Within DD-RSH-CAM, substitutional N on the O site in wurtzite beryllia (space group P63mc) is found to have a d_min(N–Be), q = -1 of 1.60 Å and an off-centre displacement of the N atom at charge -1 of 0.01 Å.